First-principles data

r2SCAN gives Cs3RbBr4 in I4/mmm a calculated max. energy gap near EF of 4.859 eV and a calculated energy gap between occupied and unoccupied states of 4.859 eV. LDA predicts that a neutral Ba vacancy in Ba2As in Fm-3m (24-atom cell, As-rich) has a defect formation energy of -0.39 eV. rVV10 gives NiTa2F12 in P-1, triclinic an average volume per atom of 13.6 Å3/atom. r2SCAN gives a neutral N-on-Si antisite in Ti4AlSiN2 in P-6m2 (32-atom cell, from the pure elements) a defect formation energy of 0.91 eV.